Simulation summary

[PBEsol] tetragonal CuRuW [I4mm, No. 107] (remark: without LO-TO splitting): ω_max(Γ) = 238 cm⁻¹
[PET-OMat-S (machine-learned potential)] monoclinic Ag₂Cu₄In₂Pd [C2/m, No. 12] (remark: without LO-TO splitting): ω_max(Γ) = 179 cm⁻¹